CdAlSbTe (R3m), (10-14) surface
functional: r2SCAN+rVV10
surface energy: 0.7 J/m²